Computed values

At the HSE06 hybrid DFT level, Na5Ge2 (space group R-3m) shows a formation energy of -0.04 eV per atom.